DFT results

water-induced Si–O bond scission in aqueous Si(OH)2F-OSiH3 (a molecular model of SiO2) (in neat water with 2 additional explicit waters, associative route) was studied in r²SCAN-D4/SMD//B3LYP-D4 (remark: this method missed its lab check; the change with temperature is unreliable), where its log10 of the reaction rate per bond in 1/s from the Eyring equation for pure water at 80 °C equals 4.0 and its log10 of the reaction rate per bond in 1/s from the Eyring equation for pure water at 160 °C equals 3.8.
the wet-etch reaction in which liquid water breaks the Si-Si bond of silicon modeled as a Si(OH)3-Si(SiH3)3 cluster (in neat water with 3 additional explicit waters, associative route) was studied in ωB97M-V/SMD//B3LYP-D4 (remark: this method missed its lab check), where its gas-phase ΔE_el part of the activation Gibbs energy at 25 °C equals 46.4 kJ mol⁻¹, its implicit solvation term in ΔG‡ (25 °C) equals -22.6 kJ mol⁻¹, its ΔZPVE term in ΔG‡ (25 °C) equals 1.0 kJ mol⁻¹, its thermal enthalpy contribution to the Gibbs free energy of activation at 25 °C equals -1.0 kJ mol⁻¹ and its contribution of the entropy of activation to ΔG‡ at 25 °C (−TΔS‡) equals 43.6 kJ mol⁻¹.
The Fe-Zn pair (FeGa–ZnGa) in wurtzite gallium nitride (P6_3mc) (total spin moment of 4 μB in the 0 charge state and 5 μB in the -1 charge state, with a metastable structure in the 0 charge state) was studied in HISS + one-dimensional multiphonon theory with HSE06 coupling (remark: from an extrapolated curve; near or past the s-wave limit, so it only shows fast capture; such values missed their lab check badly, and real capture can be far faster), where its hole capture cross-section σ_p at 300 K via direct multiphonon emission, defect charge q = -1 before capture equals 1e-13 cm².
acetic acid adsorbed on GaAs(110), with one OH on each top Ga and one H on each top As (non-dissociative adsorption, θ = 0.74 nm⁻²) was studied in rev-vdW-DF2//r²SCAN+rVV10 (remark: not checked against measurements; the surface is metastable, as it has a lower form), where its E_ads (negative for stable adsorption) equals -0.87 eV.
Within r²SCAN+rVV10, Gd at the Cd position (GdCd) in Mg3CdTe4 (P-43m) (ordered alloy) is found to have a Bader charge of the Gd atom in charge state +1 of 1.76 e.
The reaction Al(Me2amd)2* + F* + H(Me2amd)(g) → Al(Me2amd)3* + HF(g) (Me2amd = N,N'-dimethylacetamidinate) at a top Al atom (originally bonded to 6 F) on alpha-AlF3 (01-12), 6-fold coordinated site (surface unit cell of 1.92 nm²) was studied in RPBE//r²SCAN+rVV10 (remark: not checked against measurements; a state may be metastable), where its energy of reaction for ligand uptake equals 1.42 eV.
Within ωB97M-V/SMD//B3LYP-D4 with no outer waters, aqueous [Sn(C2O4)(OH)]⁻ (distorted trigonal pyramidal, singlet, ligand bound by 2 carboxyl O; ligand, in any protonation state: oxalate) is found to have a q_IAO(Sn) of 1.14 e, a net IAO partial charge on the bound oxalate of -1.53 e, an intrinsic atomic orbital (IAO) charge of the hydroxo ligand of -0.61 e and a partial charge on the most positive H atom from intrinsic atomic orbital analysis of 0.381 e.
the reaction CH3N(CH3)CH2CH(O)N(CH3)CH3* → CH3N(CH3)CH(O)CHN(CH3)CH3* + H* on Co(0001) was studied in harmonic transition-state theory on optB88-vdW//rev-vdW-DF2 (remark: the same calculation in rev-vdW-DF2 missed its lab check on barriers), where its log10(k_f/s⁻¹) at 200 °C equals 0.7, its log10(k_f/s⁻¹) at 300 °C equals 2.7, its log10(k_f/s⁻¹) at 400 °C equals 4.1 and its log₁₀(k_−1/s⁻¹), reverse step, per site with θ = 1 for each reacting adsorbate, T = 300 °C equals 5.3.
solid-state Be4(NO3)6O (molecules packed in space group P3, Z(primitive) = 3) was studied in r²SCAN-D4//rev-vdW-DF2 (remark: the same calculation in rev-vdW-DF2 missed its lab check on differences between like compounds), where its static-lattice sublimation energy equals 119.1 kJ mol⁻¹, its enthalpy change on sublimation at 298 K equals 114.3 kJ mol⁻¹ and its D4 vdW part of the vibrationless sublimation energy equals 67.0 kJ mol⁻¹.
the reaction Ir(C2H4)2(acac)* → Ir(C2H4)(acac)* + C2H4* on Ir(111) precovered with 2.5 acac per nm² (1.61 nm² cell, acac: acetylacetonate) was studied in rev-vdW-DF2 (remark: the barrier may be far too high, as the path may not begin at the reactant's lowest pose), where its d_TS(Ir-C), breaking bond equals 2.94 Å, its absolute value of the transition-state imaginary frequency, frozen slab equals 82 cm⁻¹, its net adsorbate charge at the transition state from Bader analysis equals -0.34 e and its ZPVE correction to the forward barrier height equals -0.05 eV.
SiH3CH3* → SiH2CH3* + H* on the Si-terminated Mo5Si3(110) surface was studied in r²SCAN+rVV10//rev-vdW-DF2 (remark: not checked against measurements), where its reaction energy E_rxn, non-interacting separate adsorbates equals -0.70 eV.
a bilayer of GaSe-type GaInSe2 (Se-Ga-In-Se from the bottom) sliding from AbbA BccB to AbbA CaaC stacking (stacking listed bottom to top, anions in uppercase) was studied in rev-vdW-DF2 (remark: not checked against measurements; sensitive to the choice of valence shells), where its interlayer binding energy (in AbbA BccB stacking) equals 15.93 meV/Å², its sliding barrier (out of AbbA BccB stacking) equals 18.95 meV per unit cell, its sliding barrier per area (out of AbbA BccB stacking) equals 1.436 meV/Å², its sliding barrier (out of AbbA CaaC stacking) equals 14.54 meV per unit cell and its peak interlayer shear stress (out of AbbA BccB stacking) equals 312 MPa.
magnesium replacing one titanium atom 1.3 Å below the silicon-terminated (021) face of C49-TiSi2 (a < c < b axis convention, Mg leaves the site on relaxation) was studied in rev-vdW-DF2 (remark: this method missed its lab check on pure metals; the real surface would probably be partly covered by its own adatoms), where its E_f(Mg_Ti) with respect to solid Mg and Ti equals 1.75 eV and its segregation energy relative to the equivalent site 4.5 Å below the surface (negative if this site is favored) equals -1.09 eV.
A C atom (in a molecule with no bond to the surface; bonded to 3 H and N; one of 4 alike) of intact adsorbed Hf(NEtMe)4 on α-cristobalite SiO2(101) with OSiMe3 and OH coverages of 2.4 and 2.4 nm⁻² (surface coverage 0.61 nm⁻²) was studied in PBEsol ΔSCF on r²SCAN+rVV10 geometries (remark: not checked against measurements; one of several forms of this termination), where its carbon 1s core-electron binding-energy shift relative to C bonded to 3 H and N in gaseous Hf(NEtMe)4, averaged over 4 such atoms equals -0.88 eV.
Within r²SCAN, a Zn atom (bonded to 4 O; 3.62 Å from the defect) at interstitial H (charge -1; as a hydroxyl; nearest metals Zn at 2.3 Å, Zn at 2.4 Å, Zn at 2.6 Å, Ga at 2.6 Å and Zn at 2.6 Å) in amorphous Ga-Zn-O with Ga:Zn = 1:5 (remark: not checked against measurements; a learned potential made the glass; metals trap two of the electrons, and in HSE06 such forms are almost never as stable as charge +1; includes a lasting rearrangement of the glass; without the cell's charged background, about 0.2 eV higher per unit of positive charge; with the core hole its sign may differ) is found to have an initial-state ΔBE(Zn 1s) vs. the Zn mean in the defect-free film of -0.18 eV and an initial-state contribution to the Zn 1s binding energy shift, referenced to the same atom with no defect present of 0.05 eV.
Within r²SCAN, the Σ5 (310)[001] symmetric tilt CSL boundary in L1₂ Al3Sc with Al substituted by Mg (on the Al site under the strongest compression, 1 solute/1.06 nm²) (remark: not checked against measurements) is found to have a segregation energy relative to a substitutional site in bulk Al3Sc (negative = favorable segregation) of 0.33 eV.